[r²SCAN+rVV10] bare amorphous HfO2, reaction Ru(PhEt)(Et-chd) → Ru(PhEt)* + Et-chd (Ru(PhEt)(Et-chd) = (1-ethyl-1,4-cyclohexadiene)(ethylbenzene)ruthenium), 1.19 nm² cell (remark: this method missed its lab check on barriers; a lower path may exist; crowded by its periodic images; one patch of a glass that a learned potential made): activation energy from the adsorbed state = 1.59 eV, transition-state energy relative to the separated reactants = -0.16 eV
[optB88-vdW//r²SCAN+rVV10] methylated a-SiO2 (SiOCH model) with 2.8 Si-CH3 and 1.4 OH per nm², reaction O-H* + Si(NCO)4 → O-Si(NCO)3* + HNCO, simulation cell cross-section 1.45 nm² (remark: r2SCAN+rVV10 missed its lab check on barriers; one patch of a glass that a learned potential made; the slab may have a lower form): activation energy from the adsorbed state = 1.44 eV, transition-state energy relative to the separated reactants = 0.38 eV
[r²SCAN+rVV10] bare Cu(100), reaction MoCl5 → MoCl4* + Cl*, 1.01 nm² cell (remark: this method missed its lab check on barriers; the saddle may be that of another motion): activation energy from the adsorbed state = 0.25 eV, transition-state energy relative to the separated reactants = -4.20 eV
[r²SCAN+rVV10] bare TiN(100), reaction Mo(CO)6 → MoC6O6* (in which its C bonds to the surface's N), 1.16 nm² cell (remark: this method missed its lab check on barriers): activation energy from the adsorbed state = 0.76 eV, transition-state energy relative to the separated reactants = -0.90 eV
[optB88-vdW//r²SCAN+rVV10] amorphous MoO3, OH coverage 4.1 nm⁻² (native MoOx model), reaction O-[C4H12NSi]* + Ru(EtCp)2 → O-Ru(EtCp)* + [C4H12NSi]EtCp (Ru(EtCp)2 = bis(ethylcyclopentadienyl)ruthenium) at a full inhibitor layer of bis(dimethylamino)dimethylsilane (bound by SiMe2(NMe2)2 + H* → SiC4H12N* + C2H7N; 2.0 per nm²), less one molecule per cell,, simulation cell cross-section 1.46 nm² (remark: not checked against measurements; from a constrained structure, not a true saddle; its electronic state is in doubt; one patch of a glass that a learned potential made; the adsorbed precursor is ionized, so this holds only at about one per cell): activation energy from the adsorbed state = 3.43 eV
[rev-vdW-DF2//r²SCAN+rVV10] bare Ru(0001), reaction RuO4 → RuO4* (between the inhibitors) at a full inhibitor layer of 1-hexyne (bound by BuCCH → C6H9* + ½ H2; 6.3 per nm²), less one molecule per cell,, 1.57 nm² cell (remark: not checked against measurements; the adsorbed precursor is ionized, so this holds only at about one per cell; the top may be a constrained point on the way into the layer): activation energy from the adsorbed state = 0.34 eV